Simulation summary

| compound | space group | case | theory | remark | result |
|---|---|---|---|---|---|
| W3SnS5Se3 | P3m1 | -1.5% uniaxial strain along [11-20] | GFN1-xTB (tight binding) | doubtful: it relaxed to a cell whose proportions differ from the given one's by over 8% | D(E) averaged from about 0.4 eV below to about 0.4 eV above EF 0.130 states/eV per atom; strain energy 1.598 meV/atom; σ (uniaxial, tension positive) -2.292 GPa |
| orthorhombic Zr3Ta3Mo2Si4 | Amm2 | +2.4% shear, axes [100] and [001] | GGA-PBE | - | D(E) averaged from about 0.4 eV below to about 0.4 eV above EF 0.650 states/eV per atom |
| monoclinic ordered WSe0.5Te1.5 | Pm | +3% uniaxial strain parallel to [010] | rev-vdW-DF2 | - | D(E) averaged from about 0.4 eV below to about 0.4 eV above EF 0.278 states/eV per atom; strain energy 7.305 meV/atom; σ (uniaxial, tension positive) 3.124 GPa |
| Mo2RuCuAl8 | Pmm2 | +2% biaxial strain in the (001) plane, other dimensions held | GGA-PBE | - | D(E) averaged from about 0.4 eV below to about 0.4 eV above EF 0.484 states/eV per atom |
| V10Sn3Si3 | P-62m | -1.2% biaxial strain in the (10-10) plane | r²SCAN | - | D(E) averaged from about 0.4 eV below to about 0.4 eV above EF 0.732 states/eV per atom; strain energy 3.885 meV/atom; mean biaxial stress (tension positive) -3.436 GPa |
| Mg5Al | P2/m | - | GGA-PBEsol | - | D(E) averaged from about 0.4 eV below to about 0.4 eV above EF 0.388 states/eV per atom |
| monoclinic Ti4Ta3VC8 | C2/m | -1.2% uniaxial strain parallel to [001] | GGA-PBE | doubtful: the average over energy may be far from the value at the Fermi level itself, and can even change the other way | D(E) averaged from about 0.4 eV below to about 0.4 eV above EF 0.345 states/eV per atom |
| rhombohedral LiMn4O8 | R-3m | -1% uniaxial strain parallel to [0001] | GGA-PBEsol | doubtful | D(E) averaged from about 0.4 eV below to about 0.4 eV above EF 0.311 states/eV per atom; spin polarization near EF -98.74 % |
| rhombohedral TiTaNb2Co8 | R3m | - | GGA-PBEsol | - | D(E) averaged from about 0.4 eV below to about 0.4 eV above EF 1.436 states/eV per atom |
| orthorhombic La3TiBi2O9 | Cmmm | - | LAK | - | D(E) averaged from about 0.4 eV below to about 0.4 eV above EF 0.473 states/eV per atom |
| Au3Cu3Sn5Bi | P3m1 | +0.8% biaxial strain in the (0001) plane | LDA | - | D(E) averaged from about 0.4 eV below to about 0.4 eV above EF 0.364 states/eV per atom |
| NbSn4S8Se2 | P3m1 | - | optB88-vdW | - | D(E) averaged from about 0.4 eV below to about 0.4 eV above EF 0.197 states/eV per atom |